Calculations on Pb2ZnSnSe4 (R-3m) with PET-OMat-S (machine-learned potential) yield a lowest zone-centre optic mode frequency (negative when imaginary) of -33.44 cm-1.

With BEEF-vdW, we obtain for FeAu7 (Fm-3m) (remark: not the ground state) a cell volume per atom of 18.1 Å³ per atom.

With DFT-r2SCAN, we obtain for TaNb2VN4 (Pmm2) a cell parameter a of 2.827 Å, a lattice parameter b of 5.798 Å, a lattice constant c of 5.024 Å, a density ρ of 9.550 g cm⁻³ and an avg. NN distance rNN of 2.172 Å.

Calculations on AgCu5 (Cmmm) with HISS yield a calculated band-gap energy of 0.00 eV.

With PET-OMat-S (machine-learned potential), we obtain for PdGaIn4 (P4/mmm) a bulk modulus of 53 GPa.

Calculations on ZrNiCuIn (F-43m) with rSCAN yield a formation enthalpy of -0.39 eV per atom.

With DFT-HSE06, we obtain for SrYAl4 (F-43m) a calculated band-gap energy of 0.00 eV.

Calculations on RhNi2Ag3 (P4/mmm) with MACE-MPA-0 (machine-learned potential) (remark: without LO-TO splitting) yield a highest-frequency Γ mode without LO–TO splitting of 197 cm-1.